First-principles data

Compound & Symmetry & Functional & Result \\
\hline
Th2FeLaN5 & I4/mcm & r2SCAN & main component Vzz of the EFG tensor at Th -30.9 ×10²¹ V/m²; EFG asymmetry parameter η at the Th site 0.34; Th quadrupolar coupling constant CQ (absolute value) 2323 MHz; highest zero-field quadrupole resonance frequency of the Th nuclei 682 MHz \\
K3RbSb2O5 & Cm & r2SCAN & main component Vzz of the EFG tensor at Rb 6.67 ×10²¹ V/m²; EFG asymmetry parameter η at the Rb site 0.48; Rb quadrupolar coupling constant CQ (absolute value) 21.5 MHz; highest zero-field quadrupole resonance frequency of the Rb nuclei 11.2 MHz \\
Ti3GeN2 & P6_3/mmc & r2SCAN & main component Vzz of the EFG tensor at Ge -20.3 ×10²¹ V/m²; EFG asymmetry parameter η at the Ge site 0.00; Ge quadrupolar coupling constant CQ (absolute value) 96.0 MHz; highest zero-field quadrupole resonance frequency of the Ge nuclei 16.0 MHz; main component Vzz of the EFG tensor at N -0.11 ×10²¹ V/m²; EFG asymmetry parameter η at the N site 0.00 \\
InPd15Y4 & P4/mmm & r2SCAN & main component Vzz of the EFG tensor at In -1.60 ×10²¹ V/m²; EFG asymmetry parameter η at the In site 0.00; In quadrupolar coupling constant CQ (absolute value) 29.9 MHz; highest zero-field quadrupole resonance frequency of the In nuclei 4.98 MHz \\
Zn2Rh3W & P4/mmm & r2SCAN & main component Vzz of the EFG tensor at W 1.78 ×10²¹ V/m²; EFG asymmetry parameter η at the W site 0.00; main component Vzz of the EFG tensor at Zn -0.24 ×10²¹ V/m²; EFG asymmetry parameter η at the Zn site 0.00; Zn quadrupolar coupling constant CQ (absolute value) 0.708 MHz; highest zero-field quadrupole resonance frequency of the Zn nuclei 0.213 MHz \\
C26H24Cl6N2O2Pt & P-1 & r2SCAN+rVV10 & main component Vzz of the EFG tensor at N 2.56 ×10²¹ V/m²; EFG asymmetry parameter η at the N site 0.22; N quadrupolar coupling constant CQ (absolute value) 1.27 MHz; highest zero-field quadrupole resonance frequency of the N nuclei 1.02 MHz; main component Vzz of the EFG tensor at O -14.4 ×10²¹ V/m²; EFG asymmetry parameter η at the O site 0.77 \\
Zr11Co4Cu9 & Cmmm & r2SCAN & main component Vzz of the EFG tensor at Co 6.27 ×10²¹ V/m²; EFG asymmetry parameter η at the Co site 0.36; Co quadrupolar coupling constant CQ (absolute value) 63.7 MHz; highest zero-field quadrupole resonance frequency of the Co nuclei 13.5 MHz \\
SnHf6C & R-3 & r2SCAN & main component Vzz of the EFG tensor at Hf -24.5 ×10²¹ V/m²; EFG asymmetry parameter η at the Hf site 0.76; Hf quadrupolar coupling constant CQ (absolute value) 2000 MHz; highest zero-field quadrupole resonance frequency of the Hf nuclei 402 MHz; main component Vzz of the EFG tensor at Sn 5.48 ×10²¹ V/m²; EFG asymmetry parameter η at the Sn site 0.00 \\
Sc3CNS & P-3m1 & r2SCAN & main component Vzz of the EFG tensor at S 2.60 ×10²¹ V/m²; EFG asymmetry parameter η at the S site 0.00; S quadrupolar coupling constant CQ (absolute value) 4.36 MHz; highest zero-field quadrupole resonance frequency of the S nuclei 2.18 MHz \\
Ru2NbGa & P4/mmm & r2SCAN & main component Vzz of the EFG tensor at Ru -6.38 ×10²¹ V/m²; EFG asymmetry parameter η at the Ru site 0.00; Ru quadrupolar coupling constant CQ (absolute value) 71.0 MHz; highest zero-field quadrupole resonance frequency of the Ru nuclei 21.3 MHz; main component Vzz of the EFG tensor at Nb 4.98 ×10²¹ V/m²; EFG asymmetry parameter η at the Nb site 0.00 \\
ScZr2 & Cmcm & r2SCAN & main component Vzz of the EFG tensor at Sc 2.37 ×10²¹ V/m²; EFG asymmetry parameter η at the Sc site 0.07; Sc quadrupolar coupling constant CQ (absolute value) 12.6 MHz; highest zero-field quadrupole resonance frequency of the Sc nuclei 2.70 MHz; main component Vzz of the EFG tensor at Zr 5.05 ×10²¹ V/m²; EFG asymmetry parameter η at the Zr site 0.31 \\
Sn3Mg6Ca2 & P-62m & r2SCAN & main component Vzz of the EFG tensor at Ca -0.31 ×10²¹ V/m²; EFG asymmetry parameter η at the Ca site 0.00; Ca quadrupolar coupling constant CQ (absolute value) 0.310 MHz; highest zero-field quadrupole resonance frequency of the Ca nuclei 0.066 MHz; main component Vzz of the EFG tensor at Sn 6.35 ×10²¹ V/m²; EFG asymmetry parameter η at the Sn site 0.59 \\